DFT results

amorphous InGaZnO4 of low density (5.24 g/cm³), O atom (of a hydroxyl; neighbours Zn at 1.97 Å (which has 4 O), Zn at 2.17 Å (4 O), In at 2.20 Å (5 O); H at 0.970 Å; 0.97 Å from the defect) at interstitial H (charge +1; as a hydroxyl; nearest metals Zn at 2.4 Å, In at 2.6 Å, Zn at 2.6 Å, Zn at 2.8 Å and In at 2.9 Å) by r²SCAN (remark: not checked against measurements; a learned potential made the glass; without the cell's charged background, about 0.2 eV higher per unit of positive charge; with the core hole its sign may differ) -> initial-state chemical shift of the O 1s binding energy from its mean in the defect-free film 1.44 eV, initial-state oxygen 1s core-electron binding energy minus that of the same atom without the defect 2.19 eV